## Mg5ZnS2Te4 (Cm)
PET-OMat-S (machine-learned potential) results
lowest optical phonon at the zone centre (negative if imaginary): 36.19 cm⁻¹

## tetragonal Cu1 Hf5 Mn4 (No. 123)
LDA results
lowest optical phonon at the zone centre (negative if imaginary): 33.53 cm⁻¹

## orthorhombic B2 N1 P1 (No. 51)
rev-vdW-DF2 results
lowest optical phonon at the zone centre (negative if imaginary): 55.47 cm⁻¹

## tetragonal Ba2 Ca4 O8 Ti1 (No. 139)
rigid-ion Morse (force field) results
lowest optical phonon at the zone centre (negative if imaginary): 74.39 cm⁻¹

## cubic Au2 Nb1 Zn1 (No. 225)
vdW-DF2 results
lowest optical phonon at the zone centre (negative if imaginary): 83.37 cm⁻¹

## tetragonal Ir1 Ni2 Pt1 W2 (No. 99)
HSE06 results
lowest optical phonon at the zone centre (negative if imaginary): 71.73 cm⁻¹

## Sc3CrN4 (P2/c)
PET-OMat-S (machine-learned potential) results
remark: not the ground state
lowest optical phonon at the zone centre (negative if imaginary): 180.0 cm⁻¹

## trigonal Mn1 O6 Sr1 W1 (No. 149)
PBEsol results
lowest optical phonon at the zone centre (negative if imaginary): 77.92 cm⁻¹

## cubic Cd1 K1 Rb1 Te1 (No. 216)
PBEsol results
lowest optical phonon at the zone centre (negative if imaginary): 43.02 cm⁻¹
mean electronic relative permittivity: 7.748
long-wavelength refractive index (mean over directions): 2.784
birefringence (extraordinary less ordinary index): 0.000

## orthorhombic Nb8 Pd1 (No. 69)
MACE-MPA-0 (machine-learned potential) results
lowest optical phonon at the zone centre (negative if imaginary): 102.3 cm⁻¹

## orthorhombic beryllium silicon nitride
PBEsol results
lowest optical phonon at the zone centre (negative if imaginary): 287.4 cm⁻¹
mean electronic relative permittivity: 4.599
long-wavelength refractive index (mean over directions): 2.144

## rhombohedral Ga5 In2 P1 Sb6 (No. 160)
PET-OMAD-S (machine-learned potential) results
lowest optical phonon at the zone centre (negative if imaginary): 22.64 cm⁻¹

## Sc4AsTe4 (C2/m)
PET-OMAD-S (machine-learned potential) results
lowest optical phonon at the zone centre (negative if imaginary): 63.37 cm⁻¹

## trigonal Au1 Bi4 Cu1 In2 (No. 156)
PET-MAD-S 1.6 (machine-learned potential) results
lowest optical phonon at the zone centre (negative if imaginary): 34.42 cm⁻¹

## tetragonal Li3 Nb1 O8 (No. 121)
PBEsol results
lowest optical phonon at the zone centre (negative if imaginary): -52.92 cm⁻¹
mean electronic relative permittivity: 3.188
long-wavelength refractive index (mean over directions): 1.786
birefringence (extraordinary less ordinary index): 0.013

## rhombohedral F4 H1 Li5 (No. 166)
PET-MAD-S 1.6+D3(BJ) (machine-learned potential) results
lowest optical phonon at the zone centre (negative if imaginary): 116.1 cm⁻¹

## tetragonal Pd1 Sc1 Sn2 (No. 129)
r2SCAN results
lowest optical phonon at the zone centre (negative if imaginary): 40.32 cm⁻¹

## tetragonal carbon dioxide (CO2) (No. 136), pressure: 2 GPa
PET-MAD-S 1.6+D3(BJ) (machine-learned potential) results
lowest optical phonon at the zone centre (negative if imaginary): 126.3 cm⁻¹

## rhombohedral Br1 Cs1 F2 (No. 166)
PBEsol results
lowest optical phonon at the zone centre (negative if imaginary): 49.53 cm⁻¹
mean electronic relative permittivity: 2.204
long-wavelength refractive index (mean over directions): 1.484
birefringence (extraordinary less ordinary index): 0.180

## SnIr3O8 (Immm)
MACE-MPA-0 (machine-learned potential) results
lowest optical phonon at the zone centre (negative if imaginary): 106.3 cm⁻¹

## cubic Ga1 Ni1 S8 W4 (No. 216)
PBEsol results
lowest optical phonon at the zone centre (negative if imaginary): 107.4 cm⁻¹

## tetragonal Hg1 Ir1 Li2 (No. 139)
PET-OMat-S (machine-learned potential) results
lowest optical phonon at the zone centre (negative if imaginary): 82.90 cm⁻¹

## tetragonal Ba1 Ir1 Ni1 Si2 (No. 119)
PET-OMat-S (machine-learned potential) results
lowest optical phonon at the zone centre (negative if imaginary): 93.17 cm⁻¹

## orthorhombic Gd3 Pb7 (No. 65)
PBEsol results
lowest optical phonon at the zone centre (negative if imaginary): 28.18 cm⁻¹